CrIr (P-6m2), (11-20) surface, 4.0 Å film by r²SCAN+rVV10 (remark: doubtful: the cells may be in different spin or electronic states, so their differences needn't come from the stated change) → vacuum work function 4.15 eV
InY2La (I-4m2), (100) surface, 9.5 Å thick film by vdW-DF-cx → vacuum work function 2.26 eV
CoLaSr (Cmcm), (001) surface, 3.9 Å thick film by r²SCAN+SOC → vacuum work function 2.33 eV
Al4NiSc2Ge2 (I4/mmm), (001) surface, 9.3 Å thick film by hybrid DFT (HSE06) → vacuum work function 3.21 eV
Pt5Rh2Mo2 (C2/m), (100) surface, 16.5 Å thick film by DFT (PBEsol) → vacuum work function 5.13 eV
ReCsCl6, (11-20)-oriented slab, slab thickness of about 14 Å, indexed in the ordered cell, Cl atoms nearest the surface replaced with Br by DFT (r2SCAN) → vacuum work function 6.42 eV
ZrGe (Cmcm), (010) surface, 20.1 Å thick film by DFT (PBEsol) → vacuum work function 3.46 eV
AlLuSi (Cmcm), (110) surface, 14.7 Å thick film by hybrid DFT (HSE06) → vacuum work function 4.25 eV
NiIr2Ge4, (001)-oriented slab, ~11 Å thick, indexed on the ordered crystal's axes by optB88-vdW → vacuum work function 4.88 eV
AlTiSiN (P63mc), (11-20) surface, 4.2 Å film by DFT (r2SCAN) (remark: doubtful: a label or description may not fit the structure that was computed) → vacuum work function 3.97 eV
InRuSc, (10-10)-oriented slab, ~11 Å thick, indexed on the ordered crystal's axes by DFT (r2SCAN) → vacuum work function 4.27 eV
In2Au8Ge (Immm), (001) surface, 11.8 Å thick film by DFT (PBEsol) → vacuum work function 4.64 eV